[r²SCAN+rVV10//rev-vdW-DF2] adsorbed SiH₃ on Mo(321) with preadsorbed (CH₃)₃CN at 3.0 per nm², 1.67 nm² of surface per periodic cell (remark: the same calculation in rev-vdW-DF2 missed its lab check on clean surfaces; the layer has a lower arrangement that the search missed; the search may have missed a lower arrangement of the layer): formation energy (against SiH4(g) and H2(g)) = -2.88 eV
[RPBE//rev-vdW-DF2] CH₃CH₂O on Ir(111) with 1.9 preadsorbed MeCp ligands per nm², 1.61 nm² of surface per periodic cell (remark: the same calculation in rev-vdW-DF2 missed its lab check on clean surfaces): formation energy (against CH4(g), H2O(g) and H2(g)) = 2.73 eV
[hybrid DFT (HSE06)] interstitial O atom close to the interface between SiO₂ and 4H-SiC(11-20), 7.4 Å into the 4H-SiC from interface 2, bonded to 1 C + 2 Si at charge +2, bonded to 4 Si at charge -2, Fermi level at the VBM of 4H-SiC, against O2 molecules (remark: one site in one model; its depth differs with its charge; not checked against measurements): formation energy (charge -2) = 6.16 eV